DFT results

When Mg₄Sn₂SiGeN₈ [P1] is calculated with HSEsol (remark: doubtful: it includes the strain energy of another functional's geometry), the energy of mixing from Mg2SnSiN4 and Mg2SnGeN4 in the Pc structure is 0.756 meV/atom.